DFT results

[optB86b-vdW] Ge3SnSi2N8 (Pm): CBM effective mass = 0.30 m₀
[PBEsol] InScO3 (R32): CBM effective mass = 0.35 m₀
[LAK] SnTiSrBaO6 (Pmmm) (remark: doubtful): CBM effective mass = 1.80 m₀
[PBE] Mn2SrBaO6 (P-6m2) (remark: not the ground state): CBM effective mass = 0.77 m₀
[PBE+D3(BJ)] SnSeS (P1), free-standing 2D crystal, 1 layer (remark: doubtful): CBM effective mass = 0.35 m₀
[PBEsol] Th2SiGeO8 (I-4m2): CBM effective mass = 0.67 m₀
[PBE] InAlO3 (R3c): CBM effective mass = 0.30 m₀
[GLLB-SC] Sn2Ge2SSe3 (Pm): CBM effective mass = 0.24 m₀